Compound  Space group  Theory  Formation enthalpy [eV atom⁻¹]
C4H5CuN2S3  P21/c  r2SCAN+rVV10  -0.04
C20H32CoN6O12  P-1, No. 2  r2SCAN+rVV10  -0.34
C18H26CuN4O4S2  P-1, No. 2  r2SCAN+rVV10  -0.20
Mn2CoGe  Imm2, No. 44  DFT (r2SCAN)  -0.14
Ca2MgPt4Ge3  P-4m2, No. 115  DFT (r2SCAN)  -0.88
Sc5CoPt2In2  P4/mbm  DFT (r2SCAN)  -0.73
Mg3ZnO4  Cmmm, No. 65  DFT (r2SCAN)  -2.62
YZr2  Cmcm, No. 63  DFT (r2SCAN)  0.07
Cs2Ag2CaCl6  C2/m  r2SCAN+rVV10  -1.84
CaYV2O6  Pc, No. 7  r2SCAN+U  -3.12
NiRh3Ga  Cmcm, No. 63  DFT (r2SCAN)  -0.26
Cs3PmU2S6  C2/m  r2SCAN+rVV10  -1.89